Calculated properties

La4Zn3Sn (space group R-3m) by r²SCAN → states at the Fermi level 1.07 per eV per atom
SrPd₂Sn₂ (space group I4/mmm, no. 139) by r²SCAN → states at the Fermi level 0.52 per eV per atom
Sc₄Ni₁₃C₄ (space group Cmmm, no. 65) by r²SCAN → states at the Fermi level 0.48 per eV per atom
NbCoZn (space group P6̄2m, no. 189) by r²SCAN → states at the Fermi level 0.42 per eV per atom
Sr₆Zn₂Bi (space group Immm, no. 71) by r²SCAN → states at the Fermi level 0.58 per eV per atom
Sc₄Ru₂Sn₅ (space group P2/m, no. 10) by r²SCAN → states at the Fermi level 0.51 per eV per atom
ZrTi2S (space group Pnma) by r²SCAN → states at the Fermi level 0.52 per eV per atom
CoPtP (space group F4̄3m, no. 216) by r²SCAN → states at the Fermi level 0.33 per eV per atom